We ran DFT (r2SCAN) on Al on Zn's site next to Mg on Zn's site in wurtzite ZnO (space group P63mc) and found that its binding energy (positive if they attract) (Al_Zn(+1) + Mg_Zn(0) → Al_Zn–Mg_Zn(+1)) is 0.00 eV.
We ran DFT (r2SCAN) on the indium–niobium complex (In_{Hf}–Nb_{Hf}) in m-HfO2 and found that its binding energy (positive if they attract) (In_Hf(-1) + Nb_Hf(+1) → In_Hf–Nb_Hf(0)) is 0.31 eV, its binding energy (positive if they attract) (In_Hf(-1) + Nb_Hf(0) → In_Hf–Nb_Hf(-1)) is 0.08 eV and its binding energy (positive if they attract) (In_Hf(-1) + Nb_Hf(-1) → In_Hf–Nb_Hf(-2)) is -0.20 eV.
We ran hybrid DFT (HSE06) on the arsenic–vacancy complex (As_{Ge}–V_{Ge}) in argutite (GeO2) (remark: As_Ge–v_Ge(+1) can rearrange into a lower defect; the host may rearrange around As_Ge–v_Ge(+1); As_Ge–v_Ge can rearrange into a lower defect; v_Ge(0) can rearrange into a lower defect; the host may rearrange around v_Ge(0); v_Ge can rearrange into a lower defect) and found that its binding energy (positive if they attract) (Fermi level at the valence band's top) is 0.41 eV.
When the carbon–vacancy complex (C_{Si}–V_{Si}) in 4H-SiC is calculated with hybrid DFT (HSE06) (remark: C_Si–v_Si(+1) can rearrange into a lower defect; C_Si–v_Si can rearrange into a lower defect; v_Si can rearrange into a lower defect), the binding energy (positive if they attract) (C_Si(0) + v_Si(0) + h⁺ → C_Si–v_Si(+1)) is 0.81 eV.
When the oxygen–vacancy complex (O_{As}–V_{Al}) in aluminum arsenide AlAs is calculated with hybrid DFT (HSE06) (remark: v_Al(+1) can rearrange into a lower defect; v_Al can rearrange into a lower defect), the binding energy (positive if they attract) (Fermi level at the valence band's top) is 1.35 eV.
When the sulfur–zinc complex (S_{O}–Zn_{Ga}) in β-Ga2O3 is calculated with hybrid DFT (HSE06) (remark: S_O–Zn_Ga(+5) can rearrange into a lower defect; S_O–Zn_Ga(+5) has rearranged away from the named sites; S_O–Zn_Ga(+5) may not be converged; the host may rearrange around S_O–Zn_Ga(+5); S_O(+4) may not be converged; the host may rearrange around S_O(+4)), the binding energy (positive if they attract) (S_O(+4) + Zn_Ga(+1) → S_O–Zn_Ga(+5)) is 3.42 eV.
When the lanthanum–yttrium complex (La_{Hf}–Y_{Hf}) in ordered Hf0.5Zr0.5O2 (space group No. 7) (ordered alloy) is calculated with hybrid DFT (HSE06) (remark: the host may rearrange around La_Hf–Y_Hf(+1); the host may rearrange around La_Hf(+1)), the binding energy (positive if they attract) (La_Hf(+1) + Y_Hf(0) → La_Hf–Y_Hf(+1)) is 0.83 eV.
When the beryllium–vacancy complex (Be_{Ga}–V_{In}) in CuAu-type In0.5Ga0.5As (ordered alloy) is calculated with hybrid DFT (HSE06) (remark: Be_Ga–v_In(0) can rearrange into a lower defect; the host may rearrange around Be_Ga–v_In(0); Be_Ga–v_In can rearrange into a lower defect; v_In can rearrange into a lower defect), the binding energy (positive if they attract) (Be_Ga(-1) + v_In(0) + h⁺ → Be_Ga–v_In(0)) is 0.93 eV.
When the indium–gallium complex (In_{Ga}–Ga_{i}) in gallium nitride GaN is calculated with hybrid DFT (HSE06) (remark: the host may rearrange around In_Ga–Ga_i(-1)), the binding energy (positive if they attract) (Fermi level at the conduction band's bottom) is 0.20 eV.
When the potassium–yttrium complex (K_{Sn}–Y_{Sn}) in romarchite (SnO) is calculated with hybrid DFT (HSE06), the binding energy (positive if they attract) (K_Sn(-1) + Y_Sn(+1) → K_Sn–Y_Sn(0)) is 0.26 eV.
When the gallium–lithium complex (Ga_{Si}–Li_{i}) in low quartz (SiO2) is calculated with DFT (r2SCAN) (remark: Ga_Si–Li_i can rearrange into a lower defect), the binding energy (positive if they attract) (Ga_Si(0) + Li_i(+1) → Ga_Si–Li_i(+1)) is 0.47 eV and the binding energy (positive if they attract) (Ga_Si(-1) + Li_i(+1) → Ga_Si–Li_i(0)) is 1.37 eV.
When N on O's site next to a vacancy of Al in θ-Al2O3 (space group C2/m) is calculated with hybrid DFT (HSE06) (remark: N_O–v_Al(+2) can rearrange into a lower defect; N_O–v_Al can rearrange into a lower defect; the host may rearrange around v_Al(+1)), the binding energy (positive if they attract) (N_O(+1) + v_Al(+1) → N_O–v_Al(+2)) is 5.38 eV.